DFT results

Task: estimate the r²SCAN result for a LiRbO(001) slab in Pnma.
Answer: semilocal ionization energy 1.95 eV and electron affinity Eea calculated with a semilocal XC functional -1.01 eV